{"compound": "VNbSiGe", "space_group": "No. 25", "method": "HSE03", "transverse speed of sound in a polycrystal [km/s]": 3.139, "elastic Debye temperature [K]": 425.0}
{"compound": "BaSr₂H₃O₃Br₃", "space_group": "No. 146", "method": "MACE-MPA-0 (machine-learned potential)", "transverse speed of sound in a polycrystal [km/s]": 1.576, "elastic Debye temperature [K]": 190.3}
{"compound": "LiGdPtGe2", "space_group": "I-4m2", "method": "r²SCAN", "transverse speed of sound in a polycrystal [km/s]": 2.454, "elastic Debye temperature [K]": 311.0}
{"compound": "ordered HfGeSe₀.₂₅S₀.₇₅", "space_group": "No. 107", "method": "GGA-PBEsol", "transverse speed of sound in a polycrystal [km/s]": 3.047, "elastic Debye temperature [K]": 388.6}
{"compound": "AlGaS₃", "space_group": "No. 9", "method": "PET-OMat-S+D3(BJ) (machine-learned potential)", "transverse speed of sound in a polycrystal [km/s]": 3.030, "elastic Debye temperature [K]": 360.8}
{"compound": "Cs4Mg2Zn2As3P", "space_group": "Fmm2", "method": "r²SCAN", "transverse speed of sound in a polycrystal [km/s]": 1.881, "elastic Debye temperature [K]": 200.1}
{"compound": "ordered Ba₀.₅Sr₀.₅HfO₃", "space_group": "No. 146", "method": "GGA-PBEsol", "transverse speed of sound in a polycrystal [km/s]": 2.558, "elastic Debye temperature [K]": 344.5}
{"compound": "Be₃HgS₄", "space_group": "No. 215", "method": "PET-OMAD-S (machine-learned potential)", "transverse speed of sound in a polycrystal [km/s]": 3.047, "elastic Debye temperature [K]": 396.7}
{"compound": "Mg2LaGdSc4Pt4", "space_group": "C2/m", "method": "MACE-MPA-0 (machine-learned potential)", "transverse speed of sound in a polycrystal [km/s]": 1.856, "elastic Debye temperature [K]": 222.2}
{"compound": "SnPbTi₂O₆", "space_group": "No. 107", "method": "PET-OMAD-S (machine-learned potential)", "transverse speed of sound in a polycrystal [km/s]": 2.413, "elastic Debye temperature [K]": 341.1}
{"compound": "ZnInAlSe₃S", "space_group": "No. 1", "method": "PET-OMAD-S (machine-learned potential)", "transverse speed of sound in a polycrystal [km/s]": 2.147, "elastic Debye temperature [K]": 244.8}
{"compound": "ZrVP", "space_group": "No. 189", "method": "GGA-PBEsol", "transverse speed of sound in a polycrystal [km/s]": 4.172, "elastic Debye temperature [K]": 559.0}
{"compound": "Cd₅ZnTe₂S₂Se₂", "space_group": "No. 8", "method": "Stillinger-Weber (force field)", "transverse speed of sound in a polycrystal [km/s]": 2.291, "elastic Debye temperature [K]": 251.2}
{"compound": "AlGaSSe₂", "space_group": "No. 9", "method": "MACE-MPA-0 (machine-learned potential)", "transverse speed of sound in a polycrystal [km/s]": 1.702, "elastic Debye temperature [K]": 186.4}
{"compound": "Ru₃PdAl₄", "space_group": "No. 229", "method": "PET-OMAD-S (machine-learned potential)", "transverse speed of sound in a polycrystal [km/s]": 3.615, "elastic Debye temperature [K]": 506.2}
{"compound": "Sn5C4Ge", "space_group": "I-4", "method": "GGA-PBEsol", "transverse speed of sound in a polycrystal [km/s]": 3.246, "elastic Debye temperature [K]": 409.1}
{"compound": "Zr₂CrFe₃", "space_group": "No. 166", "method": "GGA-PBEsol", "remark": "not the ground state", "transverse speed of sound in a polycrystal [km/s]": 2.769, "elastic Debye temperature [K]": 388.0}
{"compound": "ordered PtGeTe₀.₅S₀.₅", "space_group": "No. 4", "method": "PET-MAD-S 1.6 (machine-learned potential)", "transverse speed of sound in a polycrystal [km/s]": 2.618, "elastic Debye temperature [K]": 324.3}
{"compound": "Sr₂PdTeO₆", "space_group": "No. 12", "method": "GGA-PBEsol", "transverse speed of sound in a polycrystal [km/s]": 2.625, "elastic Debye temperature [K]": 366.8}
{"compound": "ordered Mo₀.₅W₀.₅Au₅", "space_group": "No. 12", "method": "MACE-MPA-0 (machine-learned potential)", "transverse speed of sound in a polycrystal [km/s]": 1.367, "elastic Debye temperature [K]": 176.8}
{"compound": "ordered In₀.₂Ga₀.₈P₀.₆As₀.₄", "space_group": "No. 119", "method": "GGA-PBEsol", "transverse speed of sound in a polycrystal [km/s]": 2.998, "elastic Debye temperature [K]": 353.6}
{"compound": "Ca₂LaTaO₆", "space_group": "No. 12", "method": "GGA-PBEsol", "transverse speed of sound in a polycrystal [km/s]": 2.989, "elastic Debye temperature [K]": 413.4}
{"compound": "Al₄CSO₃", "space_group": "No. 36", "method": "MACE-MPA-0+D3(BJ) (machine-learned potential)", "transverse speed of sound in a polycrystal [km/s]": 4.563, "elastic Debye temperature [K]": 640.5}
{"compound": "Sc₂Co₅IrB₄", "space_group": "No. 65", "method": "HSE", "transverse speed of sound in a polycrystal [km/s]": 4.337, "elastic Debye temperature [K]": 655.1}
{"compound": "ordered Mg₀.₂Zn₀.₄Cd₀.₄Te", "space_group": "No. 1", "method": "PET-OMat-S (machine-learned potential)", "transverse speed of sound in a polycrystal [km/s]": 1.784, "elastic Debye temperature [K]": 184.9}
{"compound": "Li₃SbSe₂S₂", "space_group": "No. 42", "method": "GGA-PBEsol", "transverse speed of sound in a polycrystal [km/s]": 1.796, "elastic Debye temperature [K]": 211.1}
{"compound": "ordered BeSiP₁.₅As₀.₅", "space_group": "No. 5", "method": "r²SCAN", "transverse speed of sound in a polycrystal [km/s]": 5.012, "elastic Debye temperature [K]": 637.7}
{"compound": "Mn2Bi", "space_group": "P4/nmm", "method": "HSE", "remark": "not the ground state", "transverse speed of sound in a polycrystal [km/s]": 1.684, "elastic Debye temperature [K]": 199.4}
{"compound": "Mn₂Co", "space_group": "No. 164", "method": "GGA-PBEsol", "remark": "doubtful", "transverse speed of sound in a polycrystal [km/s]": 3.480, "elastic Debye temperature [K]": 516.7}
{"compound": "Ag2Al2S2TeSe", "space_group": "P1", "method": "GGA-PBEsol", "transverse speed of sound in a polycrystal [km/s]": 1.999, "elastic Debye temperature [K]": 233.8}
{"compound": "InGa₃Al₂N₆", "space_group": "No. 156", "method": "GGA-PBEsol", "transverse speed of sound in a polycrystal [km/s]": 4.173, "elastic Debye temperature [K]": 609.2}
{"compound": "ordered Mg₀.₂₅Cd₀.₇₅Te₀.₂₅S₀.₅Se₀.₂₅", "space_group": "No. 6", "method": "PET-MAD-S 1.6 (machine-learned potential)", "transverse speed of sound in a polycrystal [km/s]": 1.768, "elastic Debye temperature [K]": 195.5}